Simulation summary

FNbO4Zr (P2221), mobile holes (h⁺) / r2SCAN + SOC / Seebeck coefficient at 300 K and a carrier concentration of 1e+18 cm⁻³ 636 μV K⁻¹ / Seebeck coefficient at 300 K and a carrier concentration of 1e+19 cm⁻³ 439 μV K⁻¹ / Seebeck coefficient at 300 K and a carrier concentration of 1e+20 cm⁻³ 250 μV K⁻¹ / Seebeck coefficient at 300 K and a carrier concentration of 1e+21 cm⁻³ 109 μV K⁻¹
S5Sc4Se (C2/m), at T = 600 K / DFT-r2SCAN / 50% quantile of the κ_L-weighted phonon frequency distribution for a 100 nm grain size 77 cm⁻¹ / 90% quantile of the κ_L-weighted phonon frequency distribution for a 100 nm grain size 199 cm⁻¹
layered LiRhO2 (R-3m) / r2SCAN + SOC / intrinsic conductivity normalised by the relaxation time τ at 900 K 0.00040 ×10¹⁸ per Ω m s
Ba4HfO6 (R-3c), at T = 600 K / DFT-r2SCAN / 3rd-order/2nd-order force ratio in percent for thermal displacements with classical statistics 23 / percent 4-phonon contribution to τ⁻¹ of heat-carrying phonons 16 / percentage contribution of tunneling to thermal conductivity 36